At the GFN1-xTB (tight binding) level, InGa6N7 in R3m (-1.5% uniaxial strain along [1-100]) shows an energy relative to the unstrained structure of 1.242 meV atom⁻¹ and an axial stress under uniaxial loading (tensile positive) of -1.988 GPa.

According to LDA, Mn₃PtPdNi₇ in #47 (external pressure of 6 GPa) has a magnetic moment of 1.04 μ_B/atom.

According to PBEsol+D3(BJ), Bi4Ge3O12 in I4/mmm has a calculated lowest direct bandgap of 1.823 eV. Experiment gives Bi4Ge3O12 (eulytite, I-43d) a band gap of 4.1 eV (298 K, approximate).

At the HSE06 level, In₃AlP₃As in #25 (fixed Ga₃AlP₃As cell) shows a calculated energy band gap of 1.76 eV.

At the HSE06 level, CdB₂O₄ in #87 (-1.2% uniaxial strain parallel to [001]) shows a strain averaged over the two transverse directions of 0.003 %.

According to r²SCAN+D3(BJ), 2H-NbS₂ in #194 (biaxial ε∥ = +1.5%, (0001) plane) has an ε⊥ (normal to the (0001) plane) of -0.714 %.

According to r²SCAN, GeCPb₆ in #35 (remark: doubtful) has a DOS within ~0.2 eV of EF of 0.304 states/eV per atom.

At the revPBE0 level, LaScOSe₂ in #129 shows a calculated lowest direct bandgap of 1.569 eV and a median energy of optical transitions of 6.612 eV.

At the SevenNet-l3i5 (machine-learned potential) level, KTlRuF6 in F-43m shows a volume per atom of 18.0 Å³/atom.

At the evGW@r²SCAN level, C16H22O8 in P-1 (at 2 GPa) shows a calculated lowest direct bandgap of 6.039 eV.

At the HSE06 level, InGaAl₅P₇ in #160 shows a volume per atom of 21.2 Å³/atom.

According to AM05, FeCo4Ni2Pd in Pm has a DOS within ~0.2 eV of EF of 1.071 states/eV per atom, a spin polarization P close to the Fermi level of -71.90 % and a largest local magnetic moment (spin contribution) of 2.675 Bohr magnetons.

At the r²SCAN level, TaPt₂Pd in #59 shows a unit-cell edge length a of 4.577 angstrom, a unit-cell edge length b of 5.560 angstrom, a c of 4.869 angstrom, a theoretical density of 18.16 g/cm^3, a mean nearest-neighbor separation of 2.768 angstrom and a shortest Ta–X distance (X in the first shell) of 2.765 angstrom.

At the GGA-PBEsol level, LaZn3Al in I4mm (at 8 GPa) shows a volume per atom of 17.7 Å³/atom.

According to PET-OMat-S (machine-learned potential), Ni₂FeTaO₆ in #146 (remark: without LO-TO splitting) has a highest Γ-point phonon frequency of 761 cm⁻¹.

At the GGA-PBEsol level, ZrSi₅CGe₅ in #156 shows a volume per atom of 19.8 Å³/atom.

According to HSE06, NiAs-type NbS in #194 (-3% uniaxial strain parallel to [1-100]) has a calculated energy band gap of 0.00 eV.

According to GGA-PBEsol, RbLiWO₄ in #173 (fixed RbLiCrO₄ cell) has a Hill shear modulus of 10.08 GPa, a Hill-averaged Young's modulus of 28.13 GPa, a single-crystal elastic constant C11 of 50.41 GPa, a single-crystal elastic constant C12 of 42.21 GPa and a single-crystal elastic constant C13 of 35.96 GPa.

At the r²SCAN level, HgGaSbSe in #160 shows a theoretical density of 6.703 g/cm^3, a mean nearest-neighbor separation of 2.560 angstrom, a unit-cell edge length a of 4.348 angstrom, a c of 21.38 angstrom and a mean distance between the selenium site and the 4 closest atoms of 2.671 angstrom.

According to GGA-PBEsol, AgZn2AlSe4 in Pm has a lowest q = 0 optical phonon frequency ν_opt (minus sign if imaginary) of 13.09 cm⁻¹.

At the HSE06 level, Ta2W2Ir in I4/mmm shows a formation energy of -0.27 eV per atom.

According to GGA-PBEsol, VFe₂Ni₃ in #123 (biaxial ε∥ = +2.4%, (001) plane) has a magnetic moment of 1.07 μ_B/atom.

According to HSE06, PdS₂Br₆ in #2 (external pressure of 8 GPa) has a calculated lowest direct bandgap of 1.673 eV.

According to optB88-vdW, CaZrTi₂O₇ in #5 (remark: doubtful) has a harmonic mean of the directional hole effective masses of 2.507 m_0.